DFT results

With rev-vdW-DF2, we obtain for Ir(CH3C(O)CHC(CH2)O)(acac)2 adsorbed on Ir(100) (acac: acetylacetonate) a q_Bader(ads) of -0.96 e, an adsorption-induced work function shift Δφ for a surface area of 1.86 nm² per adsorbate of -1.46 eV and a highest adsorbate normal-mode frequency (harmonic approximation) of 3069 cm^-1.

With rev-vdW-DF2, we obtain for BCl2* on Rh(100) (remark: some starts fell apart, so it may be short-lived) a q_Bader(ads) of -0.11 e, an adsorption-induced work function shift Δφ for a surface area of 1.16 nm² per adsorbate of 0.04 eV and a highest adsorbate normal-mode frequency (harmonic approximation) of 802 cm^-1.

Calculations on Mo((CH3)3CN)2Cl2 adsorbed on Mo(110) precovered with 24.0 B per nm² (1.75 nm² cell) with rev-vdW-DF2 (remark: an adsorbed state may be short-lived; the search may have missed a lower arrangement of the layer) yield a q_Bader(ads) of -2.90 e, a Δφ on adsorption of -0.87 eV and a highest adsorbate normal-mode frequency (harmonic approximation) of 3097 cm^-1.